Ta3NbN4 in Imm2, (100) surface, 5.9 Å film | r2SCAN (remark: doubtful: it includes the strain energy of another functional's geometry) | surface energy 3.3 J/m²
NiAgRb2F6 in Fm-3m, #225, (110) surface plane, slab thickness = 8.9 Å | HSE06 (remark: doubtful: it includes the strain energy of another functional's geometry) | surface energy 0.3 J/m²